P42/nmc tetragonal ZrO2, Sb on 18.8% of cation sites, compensating O vacancies on 4.69% of O sites, cell and ions relaxed to zero stress, single Zr26Sb6O61 SQS cell; r2SCAN+rVV10 (remark: the tetragonal cell is distorted, and is tetragonal only on average); average QTAIM atomic charge of Sb: 2.00 e; average QTAIM atomic charge of Zr: 2.69 e; average QTAIM atomic charge of O: -1.34 e